Simulation summary

| Crystal | Symmetry | Functional | Result |
|---|---|---|---|
| NaTl(SO4)2 | C2/m | r2SCAN meta-GGA | electron density of states mass 2.0 m_e; effective density of conduction states at 300 K 7.2e+19 per cm³; distance to the next conduction band 4.63 eV; hole mass 2.7 m_e; hole density of states mass 2.8 m_e; effective density of valence states at 300 K 1.2e+20 per cm³ |
| Ag₃Sc₃TiSe₈ | R3̄m | r2SCAN meta-GGA | electron density of states mass 3.9 m_e; effective density of conduction states at 300 K 2e+20 per cm³; distance to the next conduction band 0.00 eV; hole mass 0.36 m_e; hole density of states mass 0.68 m_e; effective density of valence states at 300 K 1.4e+19 per cm³ |
| Ni(UO₂)₂(AsO₄)₂·12H₂O | P1̄ | r2SCAN+U+rVV10 | electron density of states mass 34 m_e; effective density of conduction states at 300 K 4.9e+21 per cm³; distance to the next conduction band of its spin 0.00 eV; distance to the conduction bottom of the other spin 0.00 eV; hole density of states mass 14 m_e; effective density of valence states at 300 K 1.3e+21 per cm³ |
| alluaudite-type AgCo₃(HPO₄)₂(PO₄) | - | r2SCAN+U | electron density of states mass 21 m_e; effective density of conduction states at 300 K 2.4e+21 per cm³; distance to the next conduction band of its spin 0.00 eV; distance to the conduction bottom of the other spin 0.12 eV; hole mass 10 m_e; hole density of states mass 7.7 m_e |
| Tl₂TcCl₂F₄ | C2/m | r2SCAN meta-GGA | electron density of states mass 17 m_e; effective density of conduction states at 300 K 1.8e+21 per cm³; distance to the next conduction band of its spin 0.01 eV; hole mass 39 m_e; hole density of states mass 21 m_e; effective density of valence states at 300 K 2.4e+21 per cm³ |
| Na3Li3Al2F12 | Ia-3d | r2SCAN meta-GGA | electron density of states mass 0.61 m_e; effective density of conduction states at 300 K 1.2e+19 per cm³; distance to the next conduction band 1.84 eV; hole mass 27 m_e; hole density of states mass 22 m_e; effective density of valence states at 300 K 2.6e+21 per cm³ |
| Ba₆BiP₃ | P2₁/m | r2SCAN+rVV10 | electron density of states mass 0.75 m_e; effective density of conduction states at 300 K 1.6e+19 per cm³; distance to the next conduction band 0.07 eV; hole mass 0.53 m_e; hole density of states mass 0.97 m_e; effective density of valence states at 300 K 2.4e+19 per cm³ |
| Cd₂(BO₃)(OH)·H₂O | P1 | r2SCAN meta-GGA | electron density of states mass 0.41 m_e; effective density of conduction states at 300 K 6.6e+18 per cm³; distance to the next conduction band 4.13 eV; hole mass 3.2 m_e; hole density of states mass 7.8 m_e; effective density of valence states at 300 K 5.5e+20 per cm³ |
| CaPo | Fm3̄m | r2SCAN+rVV10 | electron density of states mass 0.95 m_e; effective density of conduction states at 300 K 2.3e+19 per cm³; distance to the next conduction band 1.77 eV; hole mass 0.54 m_e; hole density of states mass 0.99 m_e; effective density of valence states at 300 K 2.5e+19 per cm³ |
| RbLaSe₂ | R3̄m | r2SCAN+rVV10 | electron density of states mass 1.5 m_e; effective density of conduction states at 300 K 4.8e+19 per cm³; distance to the next conduction band 1.01 eV; hole mass 1.2 m_e; hole density of states mass 2.1 m_e; effective density of valence states at 300 K 7.8e+19 per cm³ |
| Rb2TlMn2Cl7 | I4/mmm | r2SCAN+U+rVV10 | electron density of states mass 3.5 m_e; effective density of conduction states at 300 K 1.6e+20 per cm³; distance to the next conduction band of its spin 0.00 eV; hole mass 7.0 m_e; hole density of states mass 7.9 m_e; effective density of valence states at 300 K 5.6e+20 per cm³ |
| perovskite MnTiO₃ | - | r2SCAN+U | electron density of states mass 1.7 m_e; effective density of conduction states at 300 K 5.8e+19 per cm³; distance to the next conduction band of its spin 0.02 eV; hole mass 4.7 m_e; hole density of states mass 10 m_e; effective density of valence states at 300 K 8.5e+20 per cm³ |
| RbKPuF₆ | P3̄1c | r2SCAN meta-GGA | electron density of states mass 26 m_e; effective density of conduction states at 300 K 3.3e+21 per cm³; distance to the next conduction band of its spin 0.00 eV; distance to the conduction bottom of the other spin 0.96 eV; hole density of states mass 24 m_e; effective density of valence states at 300 K 2.9e+21 per cm³ |
| (H₃O)ClO₄ | P2₁/c | r2SCAN+rVV10 | electron density of states mass 0.60 m_e; effective density of conduction states at 300 K 1.2e+19 per cm³; distance to the next conduction band 0.98 eV; hole mass 13 m_e; hole density of states mass 19 m_e; effective density of valence states at 300 K 2e+21 per cm³ |
| CoCrWO₆ | P4₂nm | r2SCAN+U | electron density of states mass 1.3 m_e; effective density of conduction states at 300 K 3.7e+19 per cm³; distance to the next conduction band of its spin 0.42 eV; hole mass 4.9 m_e; hole density of states mass 5.6 m_e; effective density of valence states at 300 K 3.3e+20 per cm³ |
| Ag2FeSbO6 | P21/c | r2SCAN+U | electron density of states mass 9.4 m_e; effective density of conduction states at 300 K 7.2e+20 per cm³; distance to the next conduction band of its spin 0.00 eV; hole mass 8.0 m_e; hole density of states mass 8.8 m_e; effective density of valence states at 300 K 6.6e+20 per cm³ |
| C₂H₂Cl₂N₂PbS₂ | P2₁2₁2₁ | r2SCAN+rVV10 | electron density of states mass 7.0 m_e; effective density of conduction states at 300 K 4.6e+20 per cm³; distance to the next conduction band 0.00 eV; hole mass 2.9 m_e; hole density of states mass 4.0 m_e; effective density of valence states at 300 K 2e+20 per cm³ |
| Sr₃CoNbO₇ | Aea2 | r2SCAN+U | electron density of states mass 1.2 m_e; effective density of conduction states at 300 K 3.4e+19 per cm³; distance to the next conduction band of its spin 0.77 eV; hole mass 0.96 m_e; hole density of states mass 2.7 m_e; effective density of valence states at 300 K 1.1e+20 per cm³ |
| C₆H₁₄ClGdN₁₀O₇ | P1̄ | r2SCAN+rVV10 | electron density of states mass 13 m_e; effective density of conduction states at 300 K 1.2e+21 per cm³; distance to the next conduction band of its spin 0.01 eV; distance to the conduction bottom of the other spin 0.17 eV; hole mass 21 m_e; hole density of states mass 10 m_e |
| Rb₃AcPu₂S₆ | C2/m | r2SCAN+rVV10 | electron density of states mass 7.2 m_e; effective density of conduction states at 300 K 4.9e+20 per cm³; distance to the next conduction band of its spin 0.02 eV; distance to the conduction bottom of the other spin 0.85 eV; hole mass 10 m_e; hole density of states mass 4.9 m_e |
| Ba₃GeSe₄ | Pmn2₁ | r2SCAN+rVV10 | electron density of states mass 1.5 m_e; effective density of conduction states at 300 K 4.5e+19 per cm³; distance to the next conduction band 0.00 eV; hole mass 1.5 m_e; hole density of states mass 2.8 m_e; effective density of valence states at 300 K 1.2e+20 per cm³ |
| Tl₂BiScS₄ | P2/m | r2SCAN+rVV10 | electron density of states mass 0.31 m_e; effective density of conduction states at 300 K 4.3e+18 per cm³; distance to the next conduction band 0.23 eV; hole mass 0.49 m_e; hole density of states mass 0.52 m_e; effective density of valence states at 300 K 9.5e+18 per cm³ |
| Li₂HgZnF₆ | R3 | r2SCAN meta-GGA | electron density of states mass 0.56 m_e; effective density of conduction states at 300 K 1e+19 per cm³; distance to the next conduction band 4.90 eV; hole mass 5.7 m_e; hole density of states mass 14 m_e; effective density of valence states at 300 K 1.3e+21 per cm³ |
| Ba₃OS₂ | P3̄m1 | r2SCAN+rVV10 | electron density of states mass 1.1 m_e; effective density of conduction states at 300 K 3e+19 per cm³; distance to the next conduction band 1.50 eV; hole mass 1.1 m_e; hole density of states mass 2.3 m_e; effective density of valence states at 300 K 9e+19 per cm³ |